Computed values

We ran DFT-r2SCAN on double perovskite Ca2TiSiO6 and found that its total magnetic moment per atom is 0.0 Bohr magnetons per atom.